First-principles data

When a lone Au adatom at a step of Cu(100) whose edge runs along a close-packed row is calculated with transition-state theory on RPBE with r²SCAN+rVV10's prefactor (remark: the same calculation in r2SCAN+rVV10 missed its lab check on barriers), the k_edge per path for hopping along the step foot (T = 25 °C) is 1.4e+08 s⁻¹, the k_edge per path for hopping along the step foot (T = 100 °C) is 9.8e+08 s⁻¹, the k_edge per path for hopping along the step foot (T = 250 °C) is 8.9e+09 s⁻¹ and the k_edge per path for hopping along the step foot (T = 400 °C) is 3e+10 s⁻¹.